| formula | symmetry | system | theory | remark | result |
|---|---|---|---|---|---|
| Zn2CdSTe2 | Imm2 | - | Stillinger-Weber (force field) | - | lowest zone-centre optic mode frequency (negative when imaginary) 68.31 cm^-1 |
| Co3Rh2Ru2(11-20) surface | R3m | 5.2 Å thick | r2SCAN | doubtful | net magnetization 1.04 μ_B/atom |
| LaRhIn2 | Cmcm | - | PBEsol | - | theoretical electronic band gap 0.00 eV |
| TaZr2S6 | - | neutral Ta-on-Zr antisite defect in a sheet, 27-atom supercell, referenced to the pure elements | WC | doubtful: it includes the strain energy of another functional's geometry | formation enthalpy 2.02 eV |
| Cr2Mn | - | (0001) film, about 12 Å thick ({111} on the underlying cubic axes), with W for the outermost Cr | r2SCAN | doubtful | DOS within ~0.2 eV of EF 0.581 states/eV per atom; spin polarization near EF 58.94 %; largest local spin magnetic moment μ_spin 3.072 μB |
| Al3Tl6AgMg2Ca3 | F222 | - | r2SCAN | - | ΔEf -0.16 eV per atom |
| InZnZr2(1 0 0) surface | I4/mmm | 4.3 Å thick | BEEF-vdW | - | theoretical electronic band gap 0.00 eV |
| Mn2B | I4/mcm | Mg on the Mn site, on 1 of 16 sublattice sites | PBEsol | doubtful: the cells may be in different spin or electronic states, so their differences needn't come from the stated change | substitution energy 2.23 eV |
| Rh2LaB2N | I4/mmm | S on the N site, on 1 of 5 sublattice sites | MS-PBEl | doubtful: it includes the strain energy of another functional's geometry | substitution energy 1.02 eV |
| Ga3In2PAs4 | Cm | Cd on the In site (next to 3 As and 1 P), on 1 of 6 sublattice sites | AM05 | - | theoretical gap between the highest occupied and lowest unoccupied levels 0.000 eV |
| AgNiMg2(1 1 0) surface | P4/mmm | 19.5 Å thick | PET-OMat-S (machine-learned potential) | - | E_surf 1.00 J/m² |
| PtSbTe(0 0 1) surface | P213 | 6.5 Å thick | r2SCAN | - | work function φ 4.66 eV |